Computed values

| Crystal | Space group | Method | rms atomic displacement of rubidium per Cartesian direction at 0 K [Å] | rms atomic displacement of gallium per Cartesian direction at 0 K [Å] | rms atomic displacement of antimony per Cartesian direction at 0 K [Å] | rms atomic displacement of hydrogen per Cartesian direction at 0 K [Å] |
|---|---|---|---|---|---|---|
| RbGaSbH | #156 | r2SCAN+rVV10 | 0.055 | 0.047 | 0.042 | 0.141 |